{"compound": "aqueous cleavage of the Si-C bond of Si(OH)2-CH2 in the ring Si(OH)2CH2(SiH2CH2)2 (a cluster model of SiC or SiCO) by HF2⁻", "system": "with 3 extra explicit water molecules and 1 M etchant, via an associative route", "method": "ωB97M-V/C-PCM//B3LYP-D4", "remark": "this method missed its lab check", "largest free energy barrier at 25 °C measured from the reactants or any preceding minimum [kJ/mol]": 150.4, "decadic logarithm of the Eyring–Polanyi rate per bond in s⁻¹ at 25 °C with etchant at 1 mol dm⁻³": -13.6}
{"compound": "monoclinic HfO2", "space_group": "P21/c", "system": "Lu on Hf's site next to Ta on Hf's site, charge 0", "method": "r2SCAN", "net atomic charge from Bader analysis for one O atom 4.1 Å from the center of the defect [e]": -1.36}
{"compound": "splitting of surface-bound Si₃H₈ into adsorbed SiH₃SiHSiH₃ and one hydrogen adatom on the silicon-terminated (111) face of CoSi₂ precovered with 9.0 chlorine atoms per square nanometer", "system": "periodic surface cell of 1.12 square nanometres", "method": "rev-vdW-DF2", "remark": "the surface itself rearranges; the layer rearranges into a higher form than its reference, and a lower one may exist; may include a further rebuilding of the surface", "length of the breaking Si-H bond in the transition state [Å]": 2.02, "TS imaginary mode frequency with a frozen slab (absolute value) [cm-1]": 997, "Q_ads^TS (Bader, net) [e]": -0.20, "ZPE(TS) − ZPE(reactant state) [eV]": -0.04}
{"compound": "amorphous SiO₂ with 1.4 free OH groups per square nanometre", "system": "reaction Si(acac)2* + Hacac(g) → Si(acac)3* + H* (on O) at a top Si atom (originally bonded to 4 O), in-plane supercell area: 1.45 nm2", "method": "rev-vdW-DF2//r2SCAN+rVV10", "remark": "not checked against measurements; a state may be metastable; another Si also takes a fifth neighbour, which the equation doesn't show; crowded by its periodic images; one patch of a glass that a learned potential made; the site is in a strained three-membered ring; the surface is metastable, as it has a lower form", "reaction energy of ligand uptake [eV]": -0.53}